Calculated properties

## InGaZnO4 in the amorphous state, Zn atom (bonded to 5 O; 2.78 Å from the defect) at interstitial H (charge -1; as a hydroxyl; nearest metals Ga at 2.3 Å, Ga at 2.5 Å, Zn at 2.8 Å, In at 2.9 Å and In at 3.0 Å)
HSE06 on r²SCAN geometries results
remark: such values missed their lab check; a learned potential made the glass; it may ionize in a larger cell; metals trap two of the electrons, and in HSE06 such forms are almost never as stable as charge +1; includes a lasting rearrangement of the glass
C_Q(⁶⁷Zn): -29.2 MHz